{"compound": "Pb3S2Se", "space_group": "P-3m1", "method": "r2SCAN", "volume [Å³ per atom]": 27.3}
{"compound": "Al5 Ti3", "space_group": "P4/mmm", "method": "PBE", "volume [Å³ per atom]": 16.0}
{"compound": "Ta3VO10", "space_group": "Pm", "system": "+1.6% biaxial strain in the (001) plane", "method": "SevenNet-l3i5 (machine-learned potential)", "volume [Å³ per atom]": 14.0}
{"compound": "Cr1 N4 Nb1 Ta2", "space_group": "P3m1", "method": "PET-MAD-S 1.6 (machine-learned potential)", "volume [Å³ per atom]": 12.2}